[r2SCAN+rVV10] unsupported (001) nanosheet comprising 2 cationic layers of t-HfO2 (P42/nmc), indices referred to a 3.6 × 3.6 × 5.2 Å cell, in-plane lattice parameters optimized, as-cut areas used, clean surfaces, symmetry-constrained (remark: the same calculation in HSE06 missed its lab check; keeps its phase only while its symmetry is held; the k-mesh can miss a band edge): ionization energy from the bulk VBM averaged over both surfaces = 8.10 eV
[one-shot HSE06 on r2SCAN+rVV10 orbitals and geometries] unsupported 5-cation-layer Hf0.5Zr0.5O2 (111) slab cleaved from the monoclinic P21/c phase, 1 H2O adsorbed on each side of the slab per 49 Å² cell, alternating Hf and Zr cation planes (remark: not checked against measurements; sensitive to the arrangement of H; the k-mesh can miss a band edge): ionization energy (IE) on the side with the higher vacuum energy = 7.78 eV, lower of the two faces' vacuum levels minus the valence band edge energy = 7.75 eV, electron affinity E_ea of the termination with the higher vacuum energy = 2.22 eV, E_vac − E_CBM on the side where the vacuum level is lower = 2.19 eV, calculated band gap (counting any surface states) = 5.56 eV
[r2SCAN+rVV10] Pca2_1 ZrO2 (101) slab in vacuum (4 cation layers), polar c axis, 37 Å² surface cell with 3 H2O adsorbed per face and 1 H⁺ moved from the P+ face to the P− face (remark: the same calculation in HSE06 missed its lab check; sensitive to the arrangement of H; the k-mesh can miss a band edge): bulk-referenced ionization potential of the positively polarized surface = 5.56 eV, ionization energy (IE) from the bulk VBM at the face with negative polarization charge = 5.91 eV